DFT results

According to GGA-PBEsol, the (110) face of RhTaO$_{4}$ (I4$_{1}$md, tetragonal) (9.5 Å thick film) has an EA of 6.10 eV.
According to PBE0@PBE, the (001) face of tetragonal lead(II) tungstate (6.0 Å thick film) has an EA of 2.95 eV.
According to PBE+D3(BJ), a 2D sheet of 2H-tin(IV) sulfide (N = 3 layers) has an EA of 5.19 eV. In the lab, SnS2 (P-3m1) shows an electron affinity of 4.16 eV (single crystal, 300 K, slight surface contamination, possible band bending, XPS and IPES).
At the r2SCAN+rVV10 level, a 2D sheet of B$_{2}$CS shows an EA of 3.20 eV.
At the PBE+D3(BJ) level, a 2D sheet of InSbSeTe$_{2}$ (R3m, rhombohedral) (1-layer slab) (remark: doubtful) shows an EA of 4.80 eV.
At the GGA-PBE level, the (110) face of K$_{2}$MgMnF$_{6}$ (C2/m, monoclinic) (9.3 Å thick film) shows an EA of 1.43 eV.
At the GGA-PBEsol level, the (0001) face of InGaO$_{3}$ (R$\bar{3}$, rhombohedral) (9.4 Å thick film) shows an EA of 4.57 eV.
According to HSE06@PBE, the (11$\bar{2}$0) face of CdZnSeTe (R3m, rhombohedral) (6.4 Å thick film) has an EA of 3.65 eV.
At the GGA-PBEsol level, the (100) surface of SiGe (Pmma) (5.9 Å film, hydrogen-capped) shows an EA of 3.23 eV.
At the HSE06@PBE level, the (100) face of YGaAlN$_{3}$ (P2$_{1}$, monoclinic) (15.3 Å thick film) shows an EA of 1.56 eV.
At the PBE+U level, the (11-20) surface of BaCeO2F2 (R3m) (4.1 Å film) shows an EA of 2.56 eV.
According to GGA-PBEsol, the (110) face of chalcopyrite silver gallium diselenide (8.4 Å thick film) has an EA of 4.29 eV.
At the DFT-LDA level, the (11$\bar{2}$0) face of B$_{4}$N$_{3}$P (P3m1, trigonal) (6.7 Å thick film) shows an EA of 3.98 eV.
At the PW91 level, the (010) face of Sc$_{2}$TiSiO$_{7}$ (Cm, monoclinic) (4.3 Å thick film) shows an EA of 1.90 eV.
At the vdW-DF-cx level, a sheet of Sn3S4Se2 (Cm) (2 layers) (remark: doubtful) shows an EA of 5.41 eV.
According to GGA-PBE, the (11$\bar{2}$0) face of AuGaSTe (R3m, rhombohedral) (6.4 Å thick film) has an EA of 4.51 eV.
According to GGA-PBEsol, the (010) surface of Ga2AlP2As (Imm2) (5.9 Å film) has an EA of 5.12 eV.
At the DFT-LDA level, the (010) surface of cotunnite (PbCl2) (Pnma) (6.7 Å film) shows an EA of 4.87 eV.
According to r²SCAN, the (100) face of GeSiO$_{4}$ (Pmn2$_{1}$, orthorhombic) (8.3 Å thick film) has an EA of 5.50 eV.
At the DFT-LDA level, the (110) face of chalcopyrite copper indium selenide (6.1 Å thick film) shows an EA of 4.76 eV. Measurements on CuInSe2 (chalcopyrite, I-42d) find an electron affinity of 4.58 eV (300 K).
According to GGA-PBEsol, the (11$\bar{2}$0) face of InGaNAs (P3m1, trigonal) (7.5 Å thick film) has an EA of 4.52 eV.
At the PBE+D3(BJ) level, a 2D sheet of 2H-WSSe (P6$_{3}$mc, hexagonal) (N = 3 layers) (remark: doubtful) shows an EA of 3.30 eV.
At the GGA-PBEsol level, the (11-20) surface of HgSnN2 (P3m1) (5.3 Å film) shows an EA of 4.96 eV.
At the rev-vdW-DF2 level, a 2D sheet of SnSSe (P6$_{3}$mc, hexagonal) (N = 4 layers) (remark: doubtful) shows an EA of 6.13 eV.